First-principles data

- BaZn (space group No. 63): r2SCAN net magnetic moment μ 0.00 μ_B/atom
- AgScP2S6 (space group P-31c): r2SCAN+rVV10 mass per unit volume 3.18 g/cm3, E_hull (compound itself excluded from the hull) -38 meV per atom, cohesive energy 4.08 eV per atom
- Ga2Al4O9 (space group P-3c1): r2SCAN mass per unit volume 4.88 g/cm3, E_hull (compound itself excluded from the hull) 14 meV per atom, cohesive energy 5.93 eV per atom
- europium(II) carbodiimide (EuCN₂) (space group No. 58): r2SCAN+rVV10 maximum local magnetic moment 6.74 μB, μ_0M_s 1.32 T, ferromagnetic stabilization energy relative to the lowest competing magnetic order 4 meV per magnetic atom
- HfTi₂N₃Br₃ (space group No. 59): HSE06 calculated energy band gap 1.48 eV
- NiPd₂O₃ (space group No. 123): r2SCAN+U ΔHf -0.45 eV per atom
- CsAgCl₂ (space group No. 152): r2SCAN ΔHf -1.44 eV per atom
- (PCl4)(Cl2)(Br3) (space group P1): r2SCAN+D4 average volume per atom 31.6 Å3/atom
- RbFePdF6 (space group F-43m): r2SCAN+U mass per unit volume 4.33 g/cm3, E_hull (compound itself excluded from the hull) 11 meV per atom
- WNiIr (space group No. 11), compare: mixture: LDA against the same mixture ΔE_LDA vs. competing-phase mixture 31 meV per atom
- PdI₂Br (space group No. 5): r2SCAN+rVV10 ΔHf -0.24 eV per atom
- Ba2TaMoO6 (space group Fm-3m): r2SCAN ΔE for the lowest-energy site swap of two unlike atoms 0.58 eV